Calculations on AuS (P63/mmc) with N12-SX (remark: doubtful: it includes the strain energy of another functional's geometry) yield a structural energy difference relative to the P21/c form of 519.7 meV atom⁻¹.